DFT results

Within r²SCAN molecular dynamics, the recoil ejection of HfBr2 from the surface of monoclinic HfO2(-111), initially bare, with O replaced by 2 Br at 3.1 per nm² (kick along the outward normal to the group HfBr2 as a whole with ligands that it shared with its neighbours, which has 4 Hf-O and 3 Br-Hf bonds to the surface and whose Hf lies 2.50 Å below the highest atom, 1.31 nm² cell at 0 K, one trajectory after a recoil of 30.62 eV, the departing fragment being the kicked atoms with any ligands that hung on them, less any that have broken away) is found to have a rise of the departing fragment (at 312.98 fs) of 6.52 Å.

Within hybrid DFT (HSE06), the S_O–H_i center in alpha-quartz O2Si (in its lowest form at each charge) (remark: not checked against measurements) is found to have a relaxation volume (charge +1, Fermi level at the valence band top) of 17.8 Å³, a relaxation volume (charge +1, Fermi level at the conduction band bottom) of 34.6 Å³, a slope of the formation energy with tensile biaxial strain in the (001) plane (charge +1, Fermi level at the valence band top) of -63 meV/%, a slope of the formation energy with tensile strain under uniaxial stress along [100] (charge +1, Fermi level at the valence band top, minimum over orientations) of -55 meV/% and a slope of the formation energy with tensile strain under uniaxial stress along [100] (charge +1, Fermi level at the valence band top, maximum over orientations) of -13 meV/%.